Calculated properties

compound; symmetry; case; functional; remark; calculated VBM–CBM gap [eV]
In2Al2AsSb3; Pmm2; -; HSE12s+SOC; -; 0.81
VRu2Ga; Fm-3m; -; DFT (LDA); -; 0.00
ordered AlP0.25As0.5Sb0.25; No. 121; +2% uniaxial deformation along [100]; hybrid DFT (HSE06); -; 1.75
In2Ga4NP4As; No. 1; +1% (100) biaxial strain; DFT (LDA); doubtful: the gap is so narrow that the bands may be crossed or inverted; 0.02